Rb3BiF6 in R3 by r2SCAN meta-GGA => ΔH_f -2.83 eV per atom
PtBaTl2O4 in I-4m2, #119 by MACE-MPA-0 (machine-learned potential) => ΔH_f -1.16 eV per atom
MoW3S2Se6 in Pmm2, #25 by rVV10 => ΔH_f -0.59 eV per atom
Ti2CSb in P63/mmc, #194 by RPA@r2SCAN => ΔH_f -0.76 eV per atom
IrPO4 in I41md by HSE06 hybrid DFT (remark: doubtful: it includes the strain energy of another functional's geometry) => ΔH_f -1.29 eV per atom
CoNiGe4 in R-3m by DFT (PBEsol) => ΔH_f -0.23 eV per atom
ScCuCl4 in I-4, #82 by r2SCAN meta-GGA => ΔH_f -1.72 eV per atom
InZn3AgO5 in P1, #1 by MACE-MPA-0 (machine-learned potential) => ΔH_f -1.33 eV per atom
Mn2NbSc in P4/mmm, #123 by DFT (PBEsol) => ΔH_f -0.03 eV per atom
Mg4HgSeTe4 in Imm2 by vdW-DF-cx => ΔH_f -0.76 eV per atom
InYCO in R-3m, #166 by DFT (PBEsol) => ΔH_f -1.19 eV per atom
ZnCd4STe4 in R3m, #160 by DFT-LDA => ΔH_f -0.41 eV per atom
RhLaSiN in P4/nmm, #129 by r2SCAN meta-GGA => ΔH_f -1.41 eV per atom
KNaAg2C4N4 in P2/m by DFT-LDA (remark: doubtful: it includes the strain energy of another functional's geometry) => ΔH_f 0.08 eV per atom
Sn4Te4SeS in P2/m, #10 by rVV10 => ΔH_f -0.27 eV per atom
MoSnPb in Ima2 by DFT-LDA => ΔH_f 0.18 eV per atom
Pd2B in P63/mmc by PET-OMat-S (machine-learned potential) => ΔH_f -0.14 eV per atom
BiSbSiO5 in Cm by MACE-MPA-0+D3(BJ) (machine-learned potential) => ΔH_f -2.08 eV per atom
Si5Se7 in C2/m by HSE06 hybrid DFT (remark: doubtful: it relaxed to a cell whose proportions differ from the given one's by over 8%) => ΔH_f -0.12 eV per atom
Au4Sc2Mg2B in I4/mmm, #139 by r2SCAN+SOC => ΔH_f -0.42 eV per atom
GaCuSi2O6 in R32, #155 by DFT (PBEsol) => ΔH_f -1.93 eV per atom
InBAl2Sb4 in I-4, #82 by DFT-LDA (remark: doubtful: it includes the strain energy of another functional's geometry) => ΔH_f 0.06 eV per atom
SrGa6 in P4/mmm by DFT (PBEsol) => ΔH_f -0.28 eV per atom
MoCrSi3C5 in R3m, #160 by r2SCAN meta-GGA => ΔH_f 0.06 eV per atom